## amorphous ternary oxide containing indium and gallium in a mole ratio of 1 to 5, Ga atom (bonded to 6 O; 3.16 Å from the defect) at interstitial H (charge -1; as H on metal; nearest metals Ga at 1.5 Å, In at 2.2 Å, Ga at 2.7 Å, Ga at 3.1 Å and Ga at 3.2 Å)
r²SCAN results
remark: such values missed their lab check; a learned potential made the glass; usually not the lowest form at this charge
C_Q(⁷¹Ga): -14.4 MHz
EFG tensor asymmetry: 0.50

## amorphous mixed oxide of indium, gallium and zinc in the atomic proportions 1:4:1, Ga atom (bonded to 4 O; 2.63 Å from the defect) at an O vacancy (charge 0; the missing O was bonded to 2 Ga and 1 Zn; nearest metals Ga at 1.6 Å, Zn at 1.7 Å, Ga at 2.2 Å, Ga at 2.6 Å and In at 3.3 Å)
LAK on r2SCAN geometries results
remark: such values missed their lab check; a learned potential made the glass
C_Q(⁷¹Ga): -17.6 MHz

## amorphous mixed oxide of indium, gallium and zinc in the atomic proportions 2:3:1, Ga atom (with a share of the trapped electrons; neighbours O at 1.90, 1.93 and 1.95 Å; nearest metal In at 2.60 Å; 1.97 Å from the defect) at an O vacancy holding one H (charge -1; as H on metal; the missing O was bonded to 1 In, 2 Ga and 1 Zn; nearest metals In at 1.6 Å, Ga at 2.0 Å, Ga at 2.1 Å, Zn at 2.7 Å and Ga at 3.5 Å)
HSE06 on r2SCAN geometries results
remark: such values missed their lab check; a learned potential made the glass; it may ionize in a larger cell; metals trap two of the electrons, and in HSE06 such forms are almost never as stable as charge +1
C_Q(⁷¹Ga): -23.4 MHz
EFG tensor asymmetry: 0.66

## non-crystalline Ga$_{2}$O$_{3}$, Ga atom (bonded to 4 O at 1.82 to 1.87 Å) (the lower in coupling of 2 such), quenched, defect-free, sample ID 8
HSE06 on r2SCAN geometries results
remark: such values missed their lab check; a learned potential made the glass
C_Q(⁷¹Ga): -16.6 MHz

## amorphous ternary oxide containing gallium and zinc in a mole ratio of 5 to 1, Ga atom (bonded to 5 O; 3.95 Å from the defect) at interstitial H (charge +1; as a hydroxyl; nearest metals Ga at 2.4 Å, Ga at 2.4 Å, Ga at 2.6 Å, Zn at 2.7 Å and Zn at 3.1 Å)
r²SCAN results
remark: such values missed their lab check; a learned potential made the glass
C_Q(⁷¹Ga): 17.3 MHz
EFG tensor asymmetry: 0.23

## amorphous ternary oxide containing gallium and zinc in a mole ratio of 2 to 1, Ga atom (bonded to 4 O; 2.53 Å from the defect) at interstitial H (charge -1; as H on metal; nearest metals Ga at 1.6 Å, Ga at 2.0 Å, Ga at 2.5 Å, Ga at 3.1 Å and Zn at 3.4 Å)
HSE06 on r2SCAN geometries results
remark: such values missed their lab check; a learned potential made the glass; usually not the lowest form at this charge; the sign means little, as η is near 1
C_Q(⁷¹Ga): 13.4 MHz

## amorphous In-Ga oxide (In:Ga = 1:2), Ga atom (bonded to 4 O; 3.85 Å from the defect) at interstitial H (charge -1; as H on metal; nearest metals Ga at 1.7 Å, Ga at 1.9 Å, In at 3.3 Å, Ga at 3.4 Å and Ga at 3.4 Å)
r²SCAN results
remark: such values missed their lab check; a learned potential made the glass; usually not the lowest form at this charge
C_Q(⁷¹Ga): 22.8 MHz
EFG tensor asymmetry: 0.63

## amorphous ternary oxide containing gallium and zinc in a mole ratio of 1 to 1, Ga atom (bonded to 4 O at 1.78 to 1.88 Å), quenched, defect-free, sample ID 4
HSE06 on r2SCAN geometries results
remark: such values missed their lab check; a learned potential made the glass
C_Q(⁷¹Ga): -16.8 MHz